When the reaction Ni(CH2CHCH2)Cp(g) + 3/2 (CH3)3CNH2(g) → Ni(s) + 25/6 CH3CHCH2(g) + 3/2 HCN(g) is calculated with RPBE//rev-vdW-DF2 (remark: this method missed its lab check, putting depositions too far uphill), the electronic energy change of the reaction, ΔE is 1.84 eV, the thermodynamic driving force as ΔG of reaction at 200 °C, each gas at 1 bar is -1.25 eV, the thermodynamic driving force as ΔG of reaction at 300 °C, each gas at 1 bar is -1.83 eV and the thermodynamic driving force as ΔG of reaction at 400 °C, each gas at 1 bar is -2.40 eV.